At the r2SCAN+rVV10 level, orthorhombic MgKCl3 (anion: Cl) shows an energy of hydrolysis to HCl of 0.07 eV per H₂O.